Calculations on Cs$_2$Cd$_2$Cl$_3$I$_3$ in P-4m2, no. 115 with PBE yield an orientationally averaged effective hole mass (harmonic average) of 0.617 m₀.
Calculations on Pb$_2$ZrHfO$_6$ in P4/mmm, no. 123 with optB86b-vdW yield a calculated band-gap energy of 2.32 eV.